First-principles data

CoSiF<sub>6</sub>·6H<sub>2</sub>O [No. 2]
functional: r²SCAN+U+rVV10
bulk over shear modulus: 1.53
longitudinal sound speed: 3.90 km/s
transverse sound speed: 2.30 km/s
mean sound speed: 2.55 km/s
Debye temperature: 370 K
minimum lattice thermal conductivity: 1.1 W/(m K)

C<sub>17</sub>H<sub>14</sub>ClNO [No. 4]
functional: r²SCAN+rVV10
mean electron mass: 7.10 electron masses